Computed values

Compound	Case	Theory	Remark	Result
a Si dangling bond (backed by three Si) near the interface of SiO2 on Si0.75Ge0.25(001) strained to Si	0.8 Å into the Si0.75Ge0.25 from interface 2	HSE06	one site in one model; one charge is only metastable; this method failed its lab check on Si and SiC	vertical CTL from q = +1 to q = 0 with respect to the Si₀.₇₅Ge₀.₂₅ VBM -0.10 eV; Franck-Condon relaxation energy in charge state 0 after the vertical transition from +1 0.21 eV; total mass-weighted displacement, +1/0 2.1 amu^½ Å
beta-gallia	V_O-Hᵢ, 4-fold Ga-coordinated O site, mean distance 2.01 Å, total magnetic moment 0 μB for q = +3 and 1 μB for q = +2, metastable configuration for q = +2	r²SCAN	one charge is never the lowest (negative U); the pair isn't bound at some charges; such values missed their lab check	Franck–Condon relaxation energy in charge state +3 after a vertical transition from charge state +2 0.90 eV; Huang–Rhys S of the final charge state +3 after a vertical transition at the geometry of charge state +2 21; effective phonon energy at charge +3, +3/+2 configuration coordinate 35 meV; effective phonon energy at charge +2, +3/+2 configuration coordinate 29 meV
gas-phase reaction Ir(EtCp)(cod) → Ir(EtCp) + cod	cod: 1,5-cyclooctadiene	PBE0-D3(BJ)	-	closest Ir···C distance to the leaving ligand in the undissociated reactant 2.094 Å; upper end of the range of Ir–C distances to the leaving ligand in the optimized reactant structure 2.103 Å; sum of Wiberg-Mayer bond orders to the leaving ligand 2.27; Bader charge of the leaving ligand in the reactant -0.33 e; ΔE_elec for dissociation into unrelaxed fragments 721 kJ mol⁻¹
bare Co(0001)	O atom (in MoO2; bonded to Mo, and to 3 Co of the surface) of the adsorbed product of the step MoO2Cl* → MoO2* + Cl* (earlier: MoO2Cl2 dissociates at its bond to Cl), coverage 1.19 per nm²	RPBE ΔSCF on r2SCAN+rVV10 geometries	not checked against measurements; the product may have lower forms	O 1s binding energy plus the adsorbate-free surface's work function minus the 1s binding energy of O bonded to Mo in gaseous MoO₂Cl₂ -3.00 eV